Calculated properties

harmonic transition-state theory on optB88-vdW//rev-vdW-DF2 run on reaction Ti(CH3CH(CH2)O)(CH3CH(CH3)O)* → Ti(CH3CH(CH3)O)* + CH3CH(CH2)O* on Si/Ti-terminated C54-TiSi2(131) (axes a < b < c) (remark: the same calculation in rev-vdW-DF2 missed its lab check on barriers; the barrier may be too low, as DFT didn't follow the whole path) finished: log10 kf(200 °C) in s⁻¹ = -3.9, log10 kf(300 °C) in s⁻¹ = -1.0, log10 kf(400 °C) in s⁻¹ = 1.1, log10 of the reverse reaction rate per site in s⁻¹ at unit coverages and 300 °C = 7.1
LAK on r²SCAN geometries run on amorphous In-Ga-Zn oxide (In:Ga:Zn = 5:1:6), Zn atom (bonded to 5 O; 3.84 Å from the defect) at an O vacancy (charge +2; the missing O was bonded to 2 In and 1 Zn; nearest metals Zn at 2.1 Å, In at 2.4 Å, In at 2.4 Å, Zn at 3.0 Å and In at 3.3 Å) (remark: such values missed their lab check; a learned potential made the glass; includes a lasting rearrangement of the glass) finished: nuclear quadrupole coupling constant C_Q of ⁶⁷Zn = 14.2 MHz
HSE run on O vacancy decorated with 2 H atoms near the amorphous Al2O3/amorphous InGa3Zn2O8 interface, 5.2 Å from interface 1 on the amorphous Al2O3 side (remark: one site in one model; one charge is only metastable; the passivant doesn't stay bonded at the defect; this method missed its lab check) finished: defect level (+4/+3) above EV of a-InGa3Zn2O8 = 4.53 eV, defect level (+3/+2) above EV of a-InGa3Zn2O8 = 0.24 eV
GGA-PBEsol run on polar Pca2₁ phase of Hf0.5Zr0.5O2 with 6.25 cat.% Fe and compensating vacancies on 1.56% of O sites, zero stress, single Hf15Zr15Fe2O63 SQS, single domain, axis 1 ∥ long axis, axis 3 ∥ P (fluorite reference) (remark: not checked against measurements) finished: elastic modulus C11 = 319 GPa, elastic modulus C22 = 358 GPa, elastic modulus C33 = 360 GPa, elastic modulus C23 = 116 GPa, elastic modulus C13 = 92 GPa, elastic modulus C12 = 120 GPa
ωB97M-V//ωB97X-D3(BJ) run on the gas-phase dissociative ionization e⁻ + AgMe → Ag⁺ + CH3 + 2 e⁻ (remark: not checked against measurements) finished: thermochemical threshold Eth(0 K) = 9.13 eV
r²SCAN on r²SCAN+rVV10 geometries run on bare CoSi2(111), ending in a Si-Co-Si trilayer, surface Si atom (bonded to 3 Co and 2 Si, and to C of the adsorbate; 0.1 Å below the adsorbate-free surface's top heavy atom) beside intact adsorbed CF3COOH, coverage 0.91 per nm² (remark: at best metastable, as a reacted form is lower) finished: Bader charge on Si in the ground state = 0.76 e, atoms-in-molecules (AIM) charge on Si with the core vacancy present and its charge counted = -0.15 e
LAK run on Ca2Ir2Si (C2/c), structure optimized with r2SCAN, axes chosen so that a > c > b finished: ρ·λ (constant-MFP model, with ρ taken as 3/Tr σ) = 40.3 ×10⁻¹⁶ Ω m²
r²SCAN+rVV10 run on NEt3 adsorbed on β-Si3N4(0001) with 6.0 F and 6.0 NH per nm², non-dissociative adsorption, θ = 0.67 nm⁻² finished: nearest nonbonded approach of adsorbate H to surface F = 2.37 Å